Simulation summary

[DFT-HSE06] Ca6SeTeS4 (space group C2, monoclinic): alloy formation enthalpy from the C2/m parent compounds Ca6SeTe5 and Ca6SeS5 = 32.29 meV per atom